{"compound": "gaseous AlH(NHMe)", "system": "name: hydrido(methylamido)aluminium", "method": "PBE0-D3(BJ)//ωB97X-D3(BJ)", "remark": "not checked against measurements", "vertical ionisation energy (VIE) [eV]": 7.69, "AIE [eV]": 6.85, "vertical electron affinity [eV]": 0.57, "EA (adiabatic) [eV]": 0.93, "negative-ion vertical detachment energy [eV]": 1.19}
{"compound": "gaseous Ru(O2CH)3", "system": "name: tris(formato)ruthenium", "method": "PBE0-D3(BJ)//ωB97X-D3(BJ)", "remark": "not checked against measurements", "vertical ionisation energy (VIE) [eV]": 9.02, "AIE [eV]": 8.81, "vertical electron affinity [eV]": 1.82, "EA (adiabatic) [eV]": 2.09, "negative-ion vertical detachment energy [eV]": 2.40}
{"compound": "gaseous IrF", "system": "name: iridium monofluoride", "method": "PBE0-D3(BJ)//ωB97X-D3(BJ)", "remark": "not checked against measurements; includes a large, rough spin-orbit shift", "vertical ionisation energy (VIE) [eV]": 9.39, "AIE [eV]": 9.34, "vertical electron affinity [eV]": 1.58, "EA (adiabatic) [eV]": 1.73, "negative-ion vertical detachment energy [eV]": 2.02}
{"compound": "gaseous Si2HCl5", "system": "name: pentachlorodisilane", "method": "ωB97M-V//ωB97X-D3(BJ)", "vertical ionisation energy (VIE) [eV]": 10.47, "AIE [eV]": 9.70, "EA (adiabatic) [eV]": 1.05}
{"compound": "gaseous [Cu(iPr-amd)]2", "system": "name: (N,N'-diisopropylacetamidinato)copper dimer", "method": "PBE0-D3(BJ)//ωB97X-D3(BJ)", "remark": "not checked against measurements; the double hybrid and the other functionals disagree", "vertical ionisation energy (VIE) [eV]": 6.13, "AIE [eV]": 6.05}
{"compound": "gaseous MnO2F", "system": "name: fluorodioxomanganese", "method": "CCSD(T)//ωB97X-D3(BJ)", "remark": "not checked against measurements; a ground state's spin is unsure; spin-contaminated", "vertical ionisation energy (VIE) [eV]": 12.00}
{"compound": "gaseous MoCl3(OMe)", "system": "name: trichloro(methoxo)molybdenum", "method": "ωB97M-V//ωB97X-D3(BJ)", "remark": "not checked against measurements", "vertical ionisation energy (VIE) [eV]": 8.59, "AIE [eV]": 8.21, "vertical electron affinity [eV]": 1.47, "EA (adiabatic) [eV]": 2.48, "negative-ion vertical detachment energy [eV]": 3.36}
{"compound": "gaseous InOI", "system": "name: iodooxoindium", "method": "r²SCAN-D4//ωB97X-D3(BJ)", "remark": "not checked against measurements", "vertical ionisation energy (VIE) [eV]": 9.16, "adiabatic ionisation potential (AIP) for forming the rearranged cation [eV]": 7.95, "EA (adiabatic) [eV]": 2.21}